Simulation summary

Crystal & System & Functional & Remark & Intensity-weighted mean harmonic frequency [1/cm] & ω_harm (D in place of H) [1/cm] \\
\hline
bare Au(111) surface & band of the rock of CH3 bonded to Si (the highest in wavenumber of 3 such; 3 modes per cell) at the reacting site after the step SiMe3(NMe2) → SiMe3* + NMe2*, in-plane cell area of 1.2 nm² & r²SCAN+rVV10 & such values missed their lab check in r2SCAN+rVV10; the real surface's full reconstruction is left out; the product may have lower forms & 824 & 673 \\